Computed values

β-Si3N4(0001) with 6.0 NH2 and 6.0 NH per nm², one impact of a neutral 50 eV Ar atom, incident along the normal, on a line that passes 1.55 Å from H 0.1 Å above the top and 0.40 Å from H 0.8 Å below the top, slab at 0 K; r2SCAN molecular dynamics (remark: one trajectory, not a mean); maximum recoil energy of any H target atom 4.17 eV